Calculated properties

PdNb₂S₆ (space group C2/m), two-dimensional crystal, 1 ML
functional: r2SCAN+D3(BJ)
work function φ: 5.7 eV